Calculations on LiSrAs (#129) (fixed LiSrP cell) with LDA (remark: without LO-TO splitting) yield a highest phonon wavenumber at q = 0 (without LO–TO splitting) of 441 cm⁻¹. With GGA-PBEsol, we obtain for spinel CdIn2O4 (-0.5% [001] uniaxial strain) (remark: without LO-TO splitting) a highest phonon wavenumber at q = 0 (without LO–TO splitting) of 582 cm⁻¹.